First-principles data

Task: estimate the HISS result for CaCdAl8O14 [C2] (uniaxial strain ε = +1.5% along [010]).
Answer: computed min. direct gap 6.094 eV

Q: What does DFT (PBEsol) give for V6RuMo [Amm2]?
A: The volume per atom is 13.2 Å³ per atom.

Q: What does HSE06 hybrid DFT give for Pt5Au [P4/mmm] (+2.4% (001) biaxial strain, out-of-plane dimension fixed) (remark: without LO-TO splitting)?
A: The highest-frequency Γ mode without LO–TO splitting is 169 cm-1.

Q: What does DFT (PBEsol) give for Rb2AlGaSiGe [Cm]?
A: The ΔEf is -0.09 eV per atom.

Task: estimate the DFT (PBEsol) result for CaCuF6 [R-3] (-1.6% biaxial strain in the (0001) plane) (remark: doubtful: the average over energy may be far from the value at the Fermi level itself, and can even change the other way).
Answer: N(E) within ~0.2 eV of EF 0.651 states/eV per atom

Task: estimate the LDA (VWN) result for Zr2S3Te [P3m1] ((0001) in-plane biaxial strain of +1%).
Answer: N(E) within ~0.2 eV of EF 0.255 states/eV per atom

Q: What does DFT (PBEsol) give for Zr2NiSn [P21/m]?
A: The Debye temperature from elastic constants is 297.2 K.

Task: estimate the PET-OMat-S (machine-learned potential) result for AuSnSb [F-43m].
Answer: frequency of the lowest Γ-point optical mode (negative values denote imaginary frequencies) 78.09 cm-1

Q: What does DFT-LDA give for PtCd2 [Cmcm]?
A: The N(E) within ~0.2 eV of EF is 0.343 states/eV per atom.

Q: What does r2SCAN meta-GGA give for Zr2N2Se [P63/mmc] (at 8 GPa)?
A: The volume per atom is 14.6 Å³ per atom.

Task: estimate the DFT (PBEsol) result for KInS2 [R-3m].
Answer: computed bandgap energy 1.95 eV

Task: estimate the r2SCAN meta-GGA result for CaHN [Pnma].
Answer: ΔEf -0.93 eV per atom

Task: estimate the r²SCAN+D3(BJ)+SOC result for HfTaTi2N4 [Pmm2].
Answer: computed bandgap energy 0.00 eV

Q: What does HSE06 hybrid DFT give for magnesium carbodiimide (MgCN2) [R-3m] (uniaxial strain ε = -1% along [11-20])?
A: The computed bandgap energy is 4.98 eV.

Q: What does DFT (PBEsol) give for BeCdSnSiP4 [I-4]?
A: The elastic stiffness c33 is 124.4 GPa, the elastic stiffness c44 is 54.82 GPa, the maximum zone-centre phonon frequency ω_max of the modelled cell is 513.4 cm-1, the ΔE_mix vs. I-4 BeCdSn2P4 and I-4 BeCdSi2P4 is 28.69 meV atom⁻¹, the ν_VRH is 0.271 and the longitudinal sound velocity vl (polycrystalline) is 5.836 km s⁻¹.

Q: What does r²SCAN+SOC give for In4N3As [Pm]?
A: The computed bandgap energy is 0.00 eV.

Q: What does DFT-LDA give for Co2LiSn [Fm-3m]?
A: The volume per atom is 12.1 Å³ per atom.

Task: estimate the DFT-LDA result for TaNb5N6 [P-62m].
Answer: ΔEf -1.58 eV per atom

Q: What does HSE06 hybrid DFT give for SrCa2LaNi [P4/mmm]?
A: The volume per atom is 36.9 Å³ per atom.

Task: estimate the HSE06 hybrid DFT result for BaSrCa4P4 [C2/m].
Answer: volume per atom 29.8 Å³ per atom

Q: What does DD-r²SCANH give for Zn6SeS5 [P31m]?
A: The computed bandgap energy is 3.79 eV.

Q: What does DFT (PBEsol) give for TaCo2Sb2 [P-3m1] (remark: without LO-TO splitting)?
A: The highest-frequency Γ mode without LO–TO splitting is 236 cm-1.

In the lab, unstrained MgO (magnesia, Fm-3m) shows a band gap of 7.8 eV.
Task: estimate the HSE06 hybrid DFT result for MgO [Fm-3m] (+1.5% shear strain between [001] and [110]).
Answer: computed min. direct gap 6.453 eV

Task: estimate the r2SCAN meta-GGA result for Cu2InGaSe3S [P1].
Answer: ΔEf -0.59 eV per atom